Computed values

In5Sb3S3 (space group Pmm2) was studied in PBEsol, where its volume equals 32.7 Å³ per atom. ordered Ga₀.₈₇₅Al₀.₁₂₅S (space group P3m1, no. 156) was studied in r2SCAN+D3(BJ) (remark: without LO-TO splitting), where its highest zone-center phonon frequency equals 466 cm⁻¹. Within HSE06, rubidium tribromide (RbBr₃) (space group P1̄, no. 2) (remark: without LO-TO splitting) is found to have a highest zone-center phonon frequency of 168 cm⁻¹. Li4ZrS4 (space group I-42m) was studied in OFR2 (remark: doubtful: the cell isn't fully relaxed), where its volume equals 21.3 Å³ per atom. B₅N₃PAs (space group Imm2, no. 44) ([001], [100] shear strain component = +2.25%) was studied in GW (G0W0@HSE06), where its calculated band gap equals 1.61 eV. Within HISS, Y₂Co₂In (space group Immm, no. 71) (remark: doubtful: the cell isn't fully relaxed) is found to have a density of states within about 0.2 eV of the Fermi level of 0.388 states/eV per atom, a spin polarisation near the Fermi level of -21.61 % and a largest spin moment on one atom of 1.805 μB. Within MACE-MPA-0 (machine-learned potential), MgLaNi₂P₂ (space group P3̄m1, no. 164) ((112̄0) biaxial strain, ε = -1.5%) is found to have a lowest optical phonon at the zone centre (negative if imaginary) of 95.37 cm⁻¹. ordered Hg₀.₂Cd₀.₈Se (space group R3m, no. 160) was studied in N12-SX, where its calculated smallest direct gap equals 0.917 eV.